crystal & system & functional & remark & quadrupole interaction constant C_Q of the ⁷¹Ga nucleus [MHz] & quadrupole asymmetry parameter η \\
\hline
amorphous Ga-Zn oxide (Ga:Zn = 2:1) & Ga atom (bonded to 4 O; 3.54 Å from the defect) at an O vacancy (charge 0; the missing O was bonded to 3 Ga; nearest metals Ga at 1.6 Å, Ga at 1.7 Å, Zn at 3.4 Å, Zn at 3.4 Å and Ga at 3.5 Å) & r²SCAN & such values missed their lab check; a learned potential made the glass; includes a lasting rearrangement of the glass & 22.0 & 0.77 \\